Calculated properties

Within binary-encounter-Bethe (BEB) theory on Hartree-Fock orbitals with an ωB97M-V threshold, gaseous BClI2 (name: chlorodiiodoborane) (remark: not checked against measurements) is found to have a total electron-impact ionization cross section at 10 eV of 0.0950 Å², a total electron-impact ionization cross section at 12 eV of 1.12 Å², a total electron-impact ionization cross section at 15 eV of 3.50 Å², a total electron-impact ionization cross section at 20 eV of 7.32 Å², a total electron-impact ionization cross section at 30 eV of 11.7 Å² and a total electron-impact ionization cross section at 50 eV of 14.5 Å².
HfCl4 adsorbed on a full inhibitor layer of ethanethiol (bound by EtSH → C2H5S* + ½ H2; 6.1 per nm²), less one molecule per cell, on pristine W(110) (supercell area of 1.48 nm²) was studied in rev-vdW-DF2//r2SCAN+rVV10 (remark: not checked against measurements; it binds more strongly between the inhibitors), where its molecular adsorption energy (negative if bound) equals -0.34 eV.
Substitutional W on the Mo site at the maximum of the generalized stacking fault energy (GSFE) curve for 1/2[1-11] slip on the (110) plane in cubic molybdenum [Im-3m, no. 229] was studied in RPBE on r2SCAN geometries (remark: not checked against measurements), where its segregation energy (on the site nearest the fault plane, negative if bound) equals 0.047 eV and its segregation energy (on the lowest site near the fault, negative if bound) equals 0.003 eV.
Within LAK on r2SCAN geometries, an O atom (bonded to 1 In, 1 Ga and 1 Zn; 2.74 Å from the defect) at an O vacancy holding two H (charge +2; as one H on metal and a hydroxyl; the missing O was bonded to 1 Ga and 2 Zn; nearest metals Ga at 2.1 Å, Zn at 2.2 Å, Zn at 2.5 Å, Zn at 3.3 Å and Ga at 3.9 Å) in a-InGaZnO4 at a low density of 5.53 g/cm³ (remark: such values missed their lab check; a learned potential made the glass) is found to have a quadrupole coupling C_Q of ¹⁷O of 5.13 MHz.
Within DLPNO-CCSD(T)/CBS//B3LYP-D4 plus ωB97M-V/SMD solvation, OH⁻-induced Si–Si cleavage of Si(OH)2F-SiH3 in water (cluster model for Si) (extra explicit waters: 3, etchant: 1 M, mechanism: associative) (remark: this method missed its lab check; the change with temperature is unreliable) is found to have a log10 of the Eyring rate per bond in s⁻¹ (80 °C, 1 mol/L of etchant) of 5.2.
Within HSE06 (partly with r2SCAN force constants) + T-matrix and Boltzmann transport, Ge substituting for P (Ge_P) in zincblende aluminum monophosphide [F-43m, no. 216] (q = -1, defect density 1×10²⁰ cm⁻³, without phonon-carrier scattering) (remark: the same calculation in r2SCAN missed its lab check on dopants that give free carriers; the defect's scattering is probably a little low) is found to have a mean phonon-defect scattering rate from the force-constant change alone (1 THz) of 0.014 ns⁻¹, a mean phonon-defect scattering rate from the force-constant change alone (1.5 THz) of 0.076 ns⁻¹, a mean phonon-defect scattering rate from the force-constant change alone (2 THz) of 0.29 ns⁻¹, a mean phonon-defect scattering rate from the force-constant change alone (3 THz) of 3.7 ns⁻¹, a mean phonon-defect scattering rate from the force-constant change alone (4 THz) of 33 ns⁻¹ and a mean phonon-defect scattering rate from the force-constant change alone (6 THz) of 35 ns⁻¹.
C on Si's site next to C on Si's site in β-Si3N4 [P63/m] (charge -4, C1 but nearly Cs symmetry, atom: the defect's C nearest to C, with 1 C and 2 N as neighbours) was studied in DFT-r2SCAN (remark: the structure may be metastable in r2SCAN; further local modes may be missing), where its on-site force constant (stiffest axis, with all other atoms held) equals 81.5 eV/Å², its on-site force constant (middle axis, with all other atoms held) equals 40.7 eV/Å² and its on-site force constant (softest axis, with all other atoms held) equals 10.7 eV/Å².
YPd2Sn [Fm-3m] (r2SCAN structure) was studied in DFT-r2SCAN (remark: the lattice has imaginary phonons at 295 K in one or more functionals), where its mean Fermi velocity equals 6.05 ×10⁵ m/s.
Within HSE06 on r2SCAN geometries, an In atom (bonded to 5 O; 3.20 Å from the defect) at interstitial H (charge +1; as a hydroxyl; nearest metals In at 2.6 Å, In at 2.6 Å, In at 2.7 Å, In at 3.2 Å and In at 3.5 Å) in amorphous In-Ga-Zn-O (In:Ga:Zn = 4:1:1) (remark: such values missed their lab check, which had only other elements; a learned potential made the glass; the structure isn't a minimum in HSE06) is found to have a quadrupole coupling C_Q of ¹¹⁵In of 285 MHz.
A Zn atom (bonded to 5 O; to 4 O without the defect; 3.00 Å from the defect) at an O vacancy (charge 0; the missing O was bonded to 2 Ga and 1 Zn; nearest metals Ga at 1.3 Å, Ga at 1.3 Å, Zn at 3.0 Å, Zn at 3.0 Å and Zn at 3.5 Å) in amorphous In-Ga-Zn-O (In:Ga:Zn = 1:3:6) was studied in HSE06 on r2SCAN geometries (remark: such values missed their lab check; a learned potential made the glass; includes a lasting rearrangement of the glass), where its quadrupole coupling C_Q of ⁶⁷Zn equals 18.1 MHz.
the reaction Al(CH3CH(CH2)CH3)2(dmap)* → Al(CH3CH(CH2)CH3)2* + dmap* on Al-terminated θ-CuAl2(001) (dmap: 1-dimethylamino-2-propoxide) was studied in optB88-vdW//rev-vdW-DF2 (remark: the same calculation in rev-vdW-DF2 missed its lab check; the barrier may be too low, as DFT didn't follow the whole path; DFT didn't follow the whole path), where its activation barrier from the adsorbed reactant equals 0.82 eV and its energy of the transition state relative to the gas-phase reactant equals -1.15 eV.
gaseous BMe(NH2) (name: amido(methyl)boron) was studied in r2SCAN-D4//ωB97X-D3(BJ) (remark: not checked against measurements), where its vertical ionization energy equals 7.58 eV and its adiabatic ionization energy equals 6.20 eV.
dissociative electron capture by gaseous AsO2I to give AsOI + O⁻ was studied in ωB97M-V//ωB97X-D3(BJ) (remark: not checked against measurements), where its thermochemical threshold energy at 0 K equals 1.40 eV.
Within rev-vdW-DF2, SiH on F-precovered Ru(0001) (11.8 F/nm²) (A = 1.02 nm²) (remark: an adsorbed state may be short-lived) is found to have a shortest bond from adsorbate Si to surface Ru of 2.35 Å and a Si-H bond length within the adsorbate of 1.49 Å.
Within PBE0-D3(BJ)/SMD//B3LYP-D4, the aqueous reaction of the OH⁻ ion with BF2-OSi(OH)3 (a model cluster for borosilicate glass) that breaks the B–O bond (extra explicit waters: 3, etchant: 1 M, mechanism: associative) (remark: this method missed its lab check; the change with temperature is unreliable; rough, as its top isn't a saddle) is found to have a log10 of the Eyring rate per bond in s⁻¹ (80 °C, 1 mol/L of etchant) of -0.4.
Within DFT-r2SCAN, a peroxide defect formed by hole self-trapping (charge state +2) in amorphous In-Ga-Zn-O (In:Ga:Zn = 3:1:2) (on atoms within a few Å of an O site at the top of the valence band, originally bonded to Ga at 1.86 Å, Zn at 1.98 Å, Zn at 2.16 Å, In at 2.21 Å) (remark: a learned potential made the glass; not checked against measurements, and a related check on crystals missed; a single hole may be bound too weakly; one site in one model; the holes would rather be in the valence band) is found to have a transition level below conduction band (+2/+1) of 1.12 eV and a transition level above valence band (+2/+1) of -0.04 eV.